formula, space group, theory, remark, enthalpy of formation [eV per atom]
Cu₃NbSe₃Te, R3m, vdW-DF-C09, -, -0.30
Ba₃PbSn₂O₉, P3̄m1, r2SCAN meta-GGA, -, -2.27
HfV₃CN₃, Amm2, SevenNet-l3i5 (machine-learned potential), -, -1.05
Mo₂Al, P3̄m1, SevenNet-l3i5 (machine-learned potential), -, -0.08
Pt₃S₂Se₄, P3̄m1, r2SCAN+D3(BJ), -, -0.46
BaAl₂Se₂Te₂, Cccm, PBEsol+D3, doubtful: it includes the strain energy of another functional's geometry, -1.03
YRh₂PtB, P4/mmm, GGA-PBEsol, -, -0.85
Au₄Pb₄Bi₃Sb, P4̄3m, HSE06 hybrid DFT, -, -0.05
ScGa₄N₅, I4̄m2, HSE06 hybrid DFT, doubtful: it includes the strain energy of another functional's geometry, -0.75
SrCuZn₂Ga, Imm2, DFT-LDA, -, -0.22
RbLi₂BiBr₃Cl₃, P1, GGA-PBEsol, -, -1.51
Pt6Ge2Si, P-62m, r2SCAN meta-GGA, doubtful: it includes the strain energy of another functional's geometry, -0.47
Ta₂WMoC₄, P3m1, WC, doubtful: it includes the strain energy of another functional's geometry, -0.22
Ca₂RhCuGa, Imm2, MACE-MPA-0 (machine-learned potential), -, -0.48
AlBP₂, Pmc2₁, MS1, -, -0.42
Ta2Zr5, I4/mmm, r2SCAN-L, -, 0.08